DFT results

| Crystal | Case | Method | Remark | Result |
|---|---|---|---|---|
| amorphous Ga-Zn oxide (Ga:Zn = 1:1) | Ga atom (bonded to 4 O; 3.74 Å from the defect) at interstitial H (charge +1; as a hydroxyl; nearest metals Zn at 2.3 Å, Ga at 2.6 Å, Ga at 2.6 Å, Zn at 2.6 Å and Zn at 2.7 Å) | r2SCAN | such values missed their lab check; a learned potential made the glass | quadrupole coupling C_Q of ⁷¹Ga 14.6 MHz; field-gradient asymmetry η 0.44 |
| a-GaZnO (Ga:Zn = 2:1) | Ga atom (bonded to 4 O; 3.37 Å from the defect) at interstitial H (charge +1; as a hydroxyl; nearest metals Ga at 2.4 Å, Ga at 2.6 Å, Zn at 2.6 Å, Ga at 2.6 Å and Zn at 3.2 Å) | LAK on r2SCAN geometries | such values missed their lab check; a learned potential made the glass | quadrupole coupling C_Q of ⁷¹Ga -18.1 MHz |
| amorphous phase of In-Ga-Zn-O with 1:4:1 cation stoichiometry | Ga atom (bonded to 4 O; 2.47 Å from the defect) at interstitial H (charge -1; as a hydroxyl; nearest metals Ga at 2.5 Å, Ga at 2.7 Å, In at 2.7 Å, In at 2.7 Å and Zn at 2.8 Å) | HSE06 on r2SCAN geometries | such values missed their lab check; a learned potential made the glass; metals trap two of the electrons, and in HSE06 such forms are almost never as stable as charge +1; includes a lasting rearrangement of the glass | quadrupole coupling C_Q of ⁷¹Ga 11.2 MHz |
| a-InGaO (In:Ga = 1:5) | Ga atom (bonded to 4 O at 1.82 to 1.87 Å) (the lower in coupling of 2 such), undefected host, quenched structure no. 3 | r2SCAN with semicore states | such values missed their lab check; a learned potential made the glass; the sign means little, as η is near 1 | quadrupole coupling C_Q of ⁷¹Ga -16.8 MHz |
| amorphous phase of In-Ga-Zn-O with 4:1:1 cation stoichiometry | Ga atom (bonded to 4 O; 3.95 Å from the defect) at an O vacancy (charge 0; the missing O was bonded to 2 In, 1 Ga and 1 Zn; nearest metals Zn at 1.7 Å, Ga at 2.0 Å, In at 2.4 Å, In at 2.6 Å and Ga at 3.2 Å) | r2SCAN | such values missed their lab check; a learned potential made the glass | quadrupole coupling C_Q of ⁷¹Ga 8.9 MHz; field-gradient asymmetry η 0.84 |
| a-GaZnO (Ga:Zn = 5:1) | Ga atom (bonded to 5 O; 3.80 Å from the defect) at interstitial H (charge +1; as a hydroxyl; nearest metals Ga at 2.4 Å, Ga at 2.4 Å, Ga at 2.8 Å, Ga at 3.0 Å and Ga at 3.1 Å) | LAK on r2SCAN geometries | such values missed their lab check; a learned potential made the glass | quadrupole coupling C_Q of ⁷¹Ga -15.8 MHz |
| amorphous form of InGaZnO4 | Ga atom (bonded to 4 O; 3.23 Å from the defect) at interstitial H (charge +1; as a hydroxyl; nearest metals Ga at 2.5 Å, Ga at 2.5 Å, In at 2.8 Å, In at 2.8 Å and Ga at 3.2 Å) | HSE06 on r2SCAN geometries | such values missed their lab check; a learned potential made the glass; includes a lasting rearrangement of the glass | quadrupole coupling C_Q of ⁷¹Ga -33.4 MHz |
| amorphous In-Ga-Zn oxide (In:Ga:Zn = 1:2:1) | Ga atom (bonded to 5 O; 3.56 Å from the defect) at interstitial H (charge +1; as a hydroxyl; nearest metals Ga at 2.3 Å, In at 2.6 Å, Ga at 2.8 Å, Ga at 2.8 Å and Ga at 2.9 Å) | HSE06 on r2SCAN geometries | such values missed their lab check; a learned potential made the glass; the sign means little, as η is near 1 | quadrupole coupling C_Q of ⁷¹Ga 8.3 MHz |
| amorphous In-Ga oxide (In:Ga = 1:2) | Ga atom (bonded to 4 O; 3.62 Å from the defect) at an O vacancy holding two H (charge 0; as two H on metals; the missing O was bonded to 2 Ga; nearest metals Ga at 1.7 Å, Ga at 1.9 Å, Ga at 2.6 Å, In at 3.4 Å and In at 3.5 Å) | LAK on r2SCAN geometries | such values missed their lab check; a learned potential made the glass; includes a lasting rearrangement of the glass | quadrupole coupling C_Q of ⁷¹Ga 19.8 MHz |
| a-GaZnO (Ga:Zn = 1:2) | Ga atom (bonded to 4 O; 2.87 Å from the defect) at an O vacancy (charge 0; the missing O was bonded to 2 Ga and 1 Zn; nearest metals Zn at 1.5 Å, Ga at 1.9 Å, Ga at 2.4 Å, Ga at 2.9 Å and Zn at 3.2 Å) | r2SCAN | such values missed their lab check; a learned potential made the glass; includes a lasting rearrangement of the glass | quadrupole coupling C_Q of ⁷¹Ga 9.1 MHz; field-gradient asymmetry η 0.70 |
| amorphous form of Ga2O3 | Ga atom (bonded to 5 O; 3.42 Å from the defect) at an O vacancy holding one H (charge -1; as H on metal; the missing O was bonded to 3 Ga; nearest metals Ga at 1.4 Å, Ga at 1.5 Å, Ga at 2.6 Å, Ga at 2.8 Å and Ga at 3.4 Å) | LAK on r2SCAN geometries | such values missed their lab check; a learned potential made the glass; the structure isn't a minimum in HSE06; metals trap two of the electrons | quadrupole coupling C_Q of ⁷¹Ga -9.2 MHz |
| amorphous phase of In-Ga-Zn-O with 2:1:3 cation stoichiometry | Ga atom (bonded to 4 O; 2.48 Å from the defect) at interstitial H (charge -1; as H on metal; nearest metals Zn at 1.6 Å, Zn at 1.7 Å, Ga at 2.5 Å, Zn at 2.5 Å and Ga at 3.0 Å) | LAK on r2SCAN geometries | such values missed their lab check; a learned potential made the glass; usually not the lowest form at this charge | quadrupole coupling C_Q of ⁷¹Ga 15.9 MHz |